Simulation summary

Cs<sub>3</sub>Pb<sub>2</sub>PaSe<sub>6</sub> (cesium lead protactinium selenide) in C2/m / r2SCAN+rVV10 / mean Cs Bader volume 38.3 Å³ / mean Pb Bader volume 26.7 Å³ / mean Pa Bader volume 20.4 Å³ / mean Se Bader volume 37.1 Å³
Pr<sub>2</sub>Ni<sub>12</sub>As<sub>7</sub> (praseodymium nickel arsenide) in P-6 / r2SCAN meta-GGA / mean Pr Bader volume 18.4 Å³ / mean Ni Bader volume 11.7 Å³ / mean As Bader volume 16.7 Å³
intermetallic Pd<sub>5</sub>CuZn<sub>6</sub> in Cmmm / r2SCAN meta-GGA / mean Pd Bader volume 16.7 Å³ / mean Cu Bader volume 12.7 Å³ / mean Zn Bader volume 11.5 Å³
ZrIr<sub>4</sub>Zn<sub>2</sub>Ge (zirconium iridium zinc germanide) in P4/mmm / r2SCAN meta-GGA / mean Zr Bader volume 11.5 Å³ / mean Ir Bader volume 18.5 Å³ / mean Zn Bader volume 10.3 Å³ / mean Ge Bader volume 11.2 Å³
CaCoO3 in P21/m / r2SCAN+U / mean Ca Bader volume 10.3 Å³ / mean Co Bader volume 6.9 Å³ / mean O Bader volume 10.9 Å³
KLi4Ag3F12 in Im-3 / r2SCAN meta-GGA / mean K Bader volume 16.0 Å³ / mean Li Bader volume 2.9 Å³ / mean Ag Bader volume 14.3 Å³ / mean F Bader volume 12.8 Å³
intermetallic NbVMo in I4mm / r2SCAN meta-GGA / mean Nb Bader volume 16.3 Å³ / mean V Bader volume 12.1 Å³ / mean Mo Bader volume 18.3 Å³
Cu2HgSnTe4 in I-42m / r2SCAN+rVV10 / mean Cu Bader volume 17.2 Å³ / mean Hg Bader volume 29.1 Å³ / mean Sn Bader volume 26.7 Å³ / mean Te Bader volume 37.0 Å³
intermetallic Ni<sub>2</sub>HfAl in P6<sub>3</sub>/mmc / r2SCAN meta-GGA / mean Ni Bader volume 17.9 Å³ / mean Hf Bader volume 13.5 Å³ / mean Al Bader volume 7.5 Å³
intermetallic CrRh<sub>3</sub>Zn<sub>2</sub> in Cmmm / r2SCAN meta-GGA / mean Cr Bader volume 9.6 Å³ / mean Rh Bader volume 16.4 Å³ / mean Zn Bader volume 10.6 Å³
KInSn2Br6 in C2/c / r2SCAN+rVV10 / mean K Bader volume 21.8 Å³ / mean In Bader volume 30.5 Å³ / mean Sn Bader volume 24.8 Å³ / mean Br Bader volume 37.7 Å³
intermetallic MgTa<sub>2</sub>Pd<sub>9</sub> in I4/mmm / r2SCAN meta-GGA / mean Mg Bader volume 5.5 Å³ / mean Ta Bader volume 12.9 Å³ / mean Pd Bader volume 16.9 Å³
Fr<sub>2</sub>(OH)Br in P2<sub>1</sub>/m / r2SCAN+rVV10 / mean Fr Bader volume 43.2 Å³ / mean O Bader volume 20.2 Å³ / mean H Bader volume 4.4 Å³ / mean Br Bader volume 44.8 Å³
Ba4Pd4Ga in P42/n / r2SCAN meta-GGA / mean Ba Bader volume 30.0 Å³ / mean Pd Bader volume 32.1 Å³ / mean Ga Bader volume 19.0 Å³
Cu<sub>3</sub>ZnV<sub>4</sub>O<sub>14</sub> (copper zinc vanadium oxide) in P1 / r2SCAN+U / mean Cu Bader volume 10.8 Å³ / mean Zn Bader volume 10.1 Å³ / mean V Bader volume 7.5 Å³ / mean O Bader volume 15.7 Å³
CsAu<sub>2</sub>AsSe<sub>4</sub> in I222 / r2SCAN+rVV10 / mean Cs Bader volume 37.5 Å³ / mean Au Bader volume 29.4 Å³ / mean As Bader volume 17.7 Å³ / mean Se Bader volume 32.3 Å³